{"compound": "RhGe2", "space_group": "Cmce", "system": "P at infinite dilution", "method": "r²SCAN", "solution energy of P relative to its pure element [eV]": -0.23, "ΔH_sol(P) at saturation [eV]": 0.52, "volume change per P solute atom [Å³]": -3.2, "heat of solution at saturation minus that from the element [eV]": 0.75}
{"compound": "ZnPt2Ru3O12", "space_group": "Cmmm", "method": "r²SCAN", "ΔHf [eV/atom]": -1.0}
{"compound": "Mg13BeSn13SiP28", "space_group": "P1", "method": "r2SCANh", "atomic volume [Å³ per atom]": 24}
{"compound": "Sc2MgMn2Ni2Cu2Sb5", "space_group": "R3m", "method": "r²SCAN", "ΔHf [eV/atom]": -0.5}
{"compound": "monoclinic yttrium sesquioxide", "space_group": "C2/m", "method": "r2SCAN0", "total magnetic moment per atom [Bohr magnetons per atom]": 0.0}
{"compound": "HoZnPO", "space_group": "R-3m", "method": "r2SCAN+rVV10", "modulus of rigidity [GPa]": 65, "E [GPa]": 165}
{"compound": "caesium silver indium chloride double perovskite", "method": "r2SCAN+rVV10", "bulk modulus B0 [GPa]": 34}
{"compound": "Zn(OH)2", "space_group": "P212121", "method": "an optimally tuned hybrid with spin-orbit coupling", "calculated electronic band gap [eV]": 6.9}